Computed values

## hydroxylated α-quartz SiO2(0001) (9.7 geminal OH/nm²), Si atom (in SiH3; bonded to 3 H, and to O of the surface) of the adsorbed product of the step O-H* + SiH3(NiPr2) → O-SiH3* + HNiPr2, surface coverage 0.70 nm⁻²
HSE06 ΔSCF on r²SCAN+rVV10 geometries results
remark: its lab check passed, but had no case like this; the product may have lower forms
Si 2p3/2 BE (vs. E_vac of the adsorbate-free surface, one-point calibration to experiment): 107.39 eV
binding energy offset of the silicon 2p3/2 photoemission peak from the substrate's own peak: -1.35 eV

## (2×1)-reconstructed Si0.5Ge0.5(100) with each dimer atom capped by a single Cl, surface Si atom (bonded to Cl, Si and 3 Ge; 2.9 Å below the adsorbate-free surface's top heavy atom) beside intact adsorbed pyridine, surface coverage 0.82 nm⁻²
PBEsol ΔSCF on r²SCAN+rVV10 geometries results
remark: one random arrangement of the alloy; a bond of the surface opens
Si 2p3/2 BE (vs. E_vac of the adsorbate-free surface, one-point calibration to experiment): 105.84 eV
binding energy offset of the silicon 2p3/2 photoemission peak from the substrate's own peak: 0.47 eV

## Si(100)-(2×1) with every dimer capped by one NH2 and one H, the NH2 groups aligned on one side of the row, surface Si atom (bonded to 3 Si, and to Ru of the adsorbate; 4.4 Å below the adsorbate-free surface's top heavy atom) beside reacted RuO4 (split into ORu (on Si) and 3 × O (on Si)), surface coverage 0.85 nm⁻²
HSE06 ΔSCF on r²SCAN+rVV10 geometries results
remark: its lab check passed, but had no case like this; other products may be lower
Si 2p3/2 BE (vs. E_vac of the adsorbate-free surface, one-point calibration to experiment): 103.42 eV
binding energy offset of the silicon 2p3/2 photoemission peak from the substrate's own peak: 0.07 eV

## bare monoclinic HfO2(-111), Si atom (bonded to 3 H and N; one of 2 alike) of intact adsorbed trisilylamine, coverage 0.76 per nm²
r²SCAN ΔSCF on r²SCAN+rVV10 geometries results
remark: its lab check passed, but had no case like this; at best metastable, as a reacted form is lower
Si 2p3/2 BE (vs. E_vac of the adsorbate-free surface, one-point calibration to experiment): 106.46 eV

## beta-Si3N4 (10-10) (clean surface), surface Si atom (bonded to 3 N, and to Cl of the adsorbate; 0.4 Å above the adsorbate-free surface's top heavy atom; Si-N 1.69 to 1.76 Å, Si-adsorbate Cl 2.04 Å; one of 2 alike) beside reacted ZrCl4 (split into Cl2Zr (on N and Si) and 2 × Cl (on Si)), surface coverage 0.76 nm⁻²
r²SCAN ΔSCF on r²SCAN+rVV10 geometries results
remark: its lab check passed, but had no case like this; other products may be lower
Si 2p3/2 BE (vs. E_vac of the adsorbate-free surface, one-point calibration to experiment): 107.99 eV
binding energy offset of the silicon 2p3/2 photoemission peak from the substrate's own peak: 0.60 eV
initial-state contribution to the Si 2p3/2 core-level shift relative to the substrate peak: 0.51 eV
final-state contribution to the Si 2p3/2 core-level shift relative to the substrate peak: 0.09 eV